crystal & space group & case & functional & surface formation energy [J m⁻²] \\
\hline
(010) orthorhombic ScNbSi2 surface & Pmc2_1 & 5.2 Å slab & r2SCAN & 2.0 \\